DFT (PBEsol) predicts that tetragonal ZrWCoSi2 (1 0 0) (I-4m2) (thickness t = 7.5 Å) has a surface energy of 2.24 J/m^2.
r2SCAN+SOC predicts that monoclinic Ba2HgPSb (1 0 0) (P2_1/m) (thickness t = 7.6 Å) (remark: doubtful: it includes the strain energy of another functional's geometry) has a surface energy of 0.32 J/m^2.
r2SCAN+SOC predicts that the (001) surface of SrLaCo (Cmcm) (7.9 Å film) (remark: doubtful: it includes the strain energy of another functional's geometry) has a surface energy of 0.56 J/m^2.
MACE-MPA-0 (machine-learned potential) predicts that hexagonal Sc3ZnAl3Ge2 (10-10) (P-62m) (thickness t = 17.6 Å) has a surface energy of 1.17 J/m^2.
DFT (PBEsol) predicts that the (11-20) surface of RbGeO6I (P312) (5.1 Å film) has a surface energy of 0.72 J/m^2.
MACE-MPA-0 (machine-learned potential) predicts that trigonal BaSbAsO6 (11-20) (P312) (thickness t = 10.3 Å) has a surface energy of 0.73 J/m^2.
PET-OMat-S (machine-learned potential) gives the (110) surface of NbCoNiAl (F-43m) (10.4 Å film) a surface energy of 1.85 J/m^2.
r2SCAN meta-GGA gives tetragonal Ta8Cr (1 1 0) (I4/mmm) (thickness t = 6.9 Å) a surface energy of 2.57 J/m^2.
r2SCAN+SOC predicts that monoclinic PtPdIn (0 1 0) (C2/m) (thickness t = 4.1 Å) (remark: doubtful: it includes the strain energy of another functional's geometry) has a surface energy of 1.45 J/m^2.
rev-vdW-DF2 gives the (110) surface of PtAg5 (P4/mmm) (4.0 Å film) (remark: doubtful: it includes the strain energy of another functional's geometry) a surface energy of 1.31 J/m^2.
r2SCAN+D3(BJ)+SOC gives the (11-20) surface of LaYPS (R3m) (8.1 Å film) (remark: doubtful: it includes the strain energy of another functional's geometry) a surface energy of 1.49 J/m^2.
PET-OMat-S (machine-learned potential) gives the (100) surface of TaRhCoZn (I-4m2) (4.0 Å film) a surface energy of 2.04 J/m^2.
HSE06 hybrid DFT predicts that tetragonal FeRh5Ga4 (1 1 0) (P4/mmm) (thickness t = 8.4 Å) (remark: doubtful: it includes the strain energy of another functional's geometry) has a surface energy of 1.61 J/m^2.
HSE06 hybrid DFT predicts that the (100) surface of Ca2Au2Al (C2/c) (19.7 Å film) (remark: doubtful: it includes the strain energy of another functional's geometry) has a surface energy of 0.63 J/m^2.
HSE06 hybrid DFT predicts that tetragonal potassium manganese chloride (1 0 0) (P4/mbm) (thickness t = 3.4 Å) (remark: not the ground state) has a surface energy of 0.20 J/m^2.
HSE06 hybrid DFT gives tetragonal W3Cr2 (1 1 0) (P4/mmm) (thickness t = 6.4 Å) (remark: doubtful: it includes the strain energy of another functional's geometry) a surface energy of 3.89 J/m^2.
r2SCAN meta-GGA gives the (110) surface of Fe5Ir4 (I4/mmm) (11.0 Å film) a surface energy of 2.57 J/m^2.
HSEsol gives tetragonal TiPd3 (1 0 0) (I4/mmm) (thickness t = 3.9 Å) (remark: doubtful: it includes the strain energy of another functional's geometry) a surface energy of 2.04 J/m^2.
r2SCAN+rVV10 predicts that tetragonal TiRuAgAl (1 0 0) (I-4m2) (thickness t = 3.7 Å) has a surface energy of 1.75 J/m^2.
BEEF-vdW predicts that cubic Ti2MnFe (1 1 0) (Fm-3m) (thickness t = 8.3 Å) (remark: doubtful: it includes the strain energy of another functional's geometry) has a surface energy of 2.61 J/m^2.
GAM gives monoclinic Au2Ag3Zn6 (1 0 0) (C2/m) (thickness t = 18.7 Å) (remark: doubtful: it includes the strain energy of another functional's geometry) a surface energy of 0.51 J/m^2.
r2SCAN+D3(BJ)-ATM gives the (001) surface of In2VO5 (Cmcm) (15.4 Å film) a surface energy of 0.92 J/m^2.
DFT (PBEsol) gives tetragonal copper germanide (1 0 0) (I4/mmm) (thickness t = 11.0 Å) a surface energy of 1.41 J/m^2.
PET-MAD-S 1.6 (machine-learned potential) gives monoclinic ordered Mg0.2Cd0.8Se0.2Te0.8 (0 1 0) (Cm) (thickness t = 9.1 Å) a surface energy of 0.31 J/m^2.
DFT (PBEsol) gives trigonal Cd3STe2 (11-20) (P3m1) (thickness t = 6.6 Å) a surface energy of 0.28 J/m^2.
r2SCAN+D3(BJ) gives tetragonal CaSc4Zn5 (1 0 1) (P4/mmm) (thickness t = 13.2 Å) a surface energy of 1.73 J/m^2.
DFT-LDA predicts that tetragonal K2CuO2 (1 0 0) (I4/mmm) (thickness t = 7.7 Å) (remark: doubtful: it includes the strain energy of another functional's geometry) has a surface energy of 0.61 J/m^2.
PET-MAD-S 1.6 (machine-learned potential) gives cubic PtBiSe (0 0 1) (P2_13) (thickness t = 9.7 Å) a surface energy of 0.51 J/m^2.
AM05 predicts that the (100) surface of BaCuPS4 (I-4) (10.1 Å film) (remark: doubtful: it includes the strain energy of another functional's geometry) has a surface energy of 0.16 J/m^2.
SOGGA gives the (10-10) surface of Sr2CaAg3 (P-3m1) (4.6 Å film) (remark: doubtful: it includes the strain energy of another functional's geometry) a surface energy of 0.65 J/m^2.
MACE-MPA-0 (machine-learned potential) predicts that LiNbO3-type magnesium metastannate (11-20) (thickness t = 5.3 Å) has a surface energy of 1.35 J/m^2.
PET-MAD-S 1.6 (machine-learned potential) gives tetragonal SrTe2 (1 0 0) (I4/mcm) (thickness t = 6.9 Å) a surface energy of 0.44 J/m^2.